| compound | symmetry | theory | remark | highest optical phonon frequency at Γ [cm-1] |
|---|---|---|---|---|
| ordered NbW0.5Mo0.5C2 | P3m1 | PBEsol | without LO-TO splitting | 723 |